Calculations on InAlBSb3 in Pmn21 with PET-OMAD-S (machine-learned potential) yield a softest optical mode frequency at q = 0 (negative if unstable) of 36.48 cm-1, a mean phonon thermal conductivity κph at a temperature of 300 K of 9.125 W/mK and a mean κ_lat of the monoisotopic crystal at room temperature of 9.224 W/mK.